Compound; Space group; Theory; Remark; Result
B2 ZnSc; -; r²SCAN+rVV10//rev-vdW-DF2; "not checked against measurements; counts from a magnetic state of an element, which rev-vdW-DF2 finds nonmagnetic"; harmonic formation enthalpy at 298 K -0.419 eV atom⁻¹
Pd2B; Pnnm; r²SCAN+rVV10//rev-vdW-DF2; "not checked against measurements; counts from a falsely ferromagnetic state of an element"; harmonic formation enthalpy at 298 K -0.281 eV atom⁻¹
hexagonal NbSi2; -; RPBE//rev-vdW-DF2; -; harmonic formation enthalpy at 298 K -0.532 eV atom⁻¹
Al10V; Fd-3m; optB88-vdW//rev-vdW-DF2; -; harmonic formation enthalpy at 298 K -0.116 eV atom⁻¹
Ir2Si; Pnma; r²SCAN+rVV10//rev-vdW-DF2; -; harmonic formation enthalpy at 298 K -0.492 eV atom⁻¹
WCl4; C2/m; rev-vdW-DF2; "not checked against measurements; has imaginary modes"; heat of formation at 298 K from solid tungsten and Cl2 gas at 1 bar, with harmonic phonons -1.004 eV atom⁻¹
rock-salt TiC; Fm-3m; optB88-vdW//rev-vdW-DF2; not checked against measurements; harmonic formation enthalpy at 298 K -0.961 eV atom⁻¹
ZnP4; P4_12_12; RPBE//rev-vdW-DF2; not checked against measurements; heat of formation at 298 K from solid zinc and black phosphorus, with harmonic phonons -0.124 eV atom⁻¹
Sc3P; Pnma; rev-vdW-DF2; not checked against measurements; heat of formation at 298 K from solid scandium and black phosphorus, with harmonic phonons -0.848 eV atom⁻¹
Ir3Si; I4/mcm; RPBE//rev-vdW-DF2; -; harmonic formation enthalpy at 298 K -0.366 eV atom⁻¹
PdBr2; C2/c; RPBE//rev-vdW-DF2; "not checked against measurements; counts from a falsely ferromagnetic state of an element; has imaginary modes"; heat of formation at 298 K from solid palladium and Br2 gas at 1 bar, with harmonic phonons -0.307 eV atom⁻¹
Nb4C3; Pm-3m; RPBE//rev-vdW-DF2; "not checked against measurements; has imaginary modes"; harmonic formation enthalpy at 298 K -0.444 eV atom⁻¹
beta-PtO2; -; rev-vdW-DF2; not checked against measurements; heat of formation at 298 K from solid platinum and O2 gas at 1 bar, with harmonic phonons -0.597 eV atom⁻¹
NbI3; P6_3/mcm; rev-vdW-DF2; "not checked against measurements; has imaginary modes; open d shells are described poorly without a U"; heat of formation at 298 K from solid niobium and I2 gas at 1 bar, with harmonic phonons -0.724 eV atom⁻¹
D022 Al3Nb; -; r²SCAN+rVV10//rev-vdW-DF2; -; harmonic formation enthalpy at 298 K -0.477 eV atom⁻¹
Hf7P4; C2/m; RPBE//rev-vdW-DF2; not checked against measurements; heat of formation at 298 K from solid hafnium and black phosphorus, with harmonic phonons -1.044 eV atom⁻¹
VBr2; C2/m; RPBE//rev-vdW-DF2; "not checked against measurements; open d shells are described poorly without a U"; heat of formation at 298 K from solid vanadium and Br2 gas at 1 bar, with harmonic phonons -0.851 eV atom⁻¹
Nb5P3; Pnma; RPBE//rev-vdW-DF2; not checked against measurements; heat of formation at 298 K from solid niobium and black phosphorus, with harmonic phonons -0.897 eV atom⁻¹
Ta3Si; P4_2/n; rev-vdW-DF2; -; harmonic formation enthalpy at 298 K -0.412 eV atom⁻¹
MoO2Cl2; Cc; r²SCAN+rVV10//rev-vdW-DF2; "not checked against measurements; has imaginary modes"; formation enthalpy at 298 K in the harmonic approximation, referenced to solid Mo, O2 gas at 1 bar and Cl2 gas at 1 bar -1.642 eV atom⁻¹
Al5Mo; P6_322; r²SCAN+rVV10//rev-vdW-DF2; -; harmonic formation enthalpy at 298 K -0.261 eV atom⁻¹
hexagonal Ta2N; P-31m; RPBE//rev-vdW-DF2; not checked against measurements; heat of formation at 298 K from solid tantalum and N2 gas at 1 bar, with harmonic phonons -0.783 eV atom⁻¹
C15 Zn2Zr; Fd-3m; rev-vdW-DF2; not checked against measurements; harmonic formation enthalpy at 298 K -0.303 eV atom⁻¹
wurtzite ZnO; -; RPBE//rev-vdW-DF2; "not checked against measurements; has imaginary modes"; heat of formation at 298 K from solid zinc and O2 gas at 1 bar, with harmonic phonons -1.291 eV atom⁻¹